- IrPTe(001) surface in P2<sub>1</sub>3, 6.0 Å film: hybrid DFT (HSE06) IP 5.30 eV
- Pb<sub>3</sub>Sn<sub>2</sub>S<sub>2</sub>Se<sub>3</sub>(11-20) surface in R3m, 6.3 Å film: hybrid DFT (HSE06) (remark: doubtful: the cells may differ in a second way, such as a distortion that only some of them made, so their differences needn't come from the stated change) IP 4.62 eV
- MgI2 in R-3m, sheet, 2 layers: optB86b-vdW IP 6.54 eV
- InAl<sub>2</sub>B<sub>2</sub>As<sub>5</sub>(11-20) surface in R3m, 3.8 Å film: BEEF-vdW IP 5.63 eV
- SrAuSbSe<sub>3</sub>(010) surface in P2<sub>1</sub>/m, 6.0 Å film: DFT-PBEsol IP 4.69 eV
- Re2SSe2Te in P-1, triclinic, two-dimensional (2D) nanosheet, 2-layer stack: DFT (LDA) IP 5.24 eV
- Rb<sub>2</sub>PdF<sub>6</sub>(111) surface in Fm-3m, 4.9 Å film: rev-vdW-DF2 IP 6.85 eV
- KCuSe(11-20) surface in P6<sub>3</sub>/mmc, 8.2 Å film: hybrid DFT (HSE06) IP 4.54 eV
- KLiO(001) surface in Cmce, 12.8 Å film: HLE16 IP 4.72 eV
- Cu2CdSiS2Te2 in Fmm2, (110) surface, 5.8 Å film: DFT-PBEsol IP 5.62 eV
- Rb<sub>2</sub>AgCoCl<sub>6</sub>(10-10) surface in P-3m1, 17.8 Å film: WC IP 4.60 eV
- NaN3 in R-3m, (10-10) surface, 10.5 Å film: TM IP 4.03 eV
- Sr<sub>2</sub>NF, (001) surface slab, about 13 Å thick: DFT-PBEsol IP 2.56 eV
- Ba2PI in R-3m, (11-20) surface, 11.7 Å film: DFT-PBEsol IP 3.09 eV
- KCl<sub>2</sub>(010) surface in C2/m, 6.5 Å film: hybrid DFT (HSE06) IP 6.50 eV
- ordered Mg<sub>0.2</sub>Cd<sub>0.8</sub>Se(010) surface in Cm, 4.3 Å film: hybrid DFT (HSE06) IP 6.44 eV
- Cs<sub>2</sub>RbAsF<sub>6</sub>(110) surface in Fm-3m, 13.3 Å film: hybrid DFT (HSE06) IP 6.07 eV
- MgZn2S3 in Cmc21, (100) surface, 17.4 Å film: DFT (r2SCAN) IP 6.74 eV
- Rb<sub>2</sub>PdCl<sub>3</sub>I(110) surface in Amm2, 8.2 Å film: r2SCAN+rVV10 IP 5.34 eV
- BaNCOI(001) surface in Pnma, 17.7 Å film: DFT (LDA) IP 5.85 eV
- Li<sub>4</sub>BaAs<sub>2</sub>(10-11) surface in R-3m, 11.4 Å film: hybrid DFT (HSE06) IP 3.38 eV
- In<sub>5</sub>N<sub>2</sub>AsSb<sub>2</sub>(010) surface in Cm, 8.0 Å film: DFT-PBEsol IP 4.88 eV
- AgF<sub>2</sub>(010) surface in Pbcn, 5.3 Å film: HISS+SOC IP 8.44 eV
- Cs<sub>2</sub>SnHgBr<sub>6</sub>(11-20) surface in R-3, 12.0 Å film: hybrid DFT (HSE06) IP 6.03 eV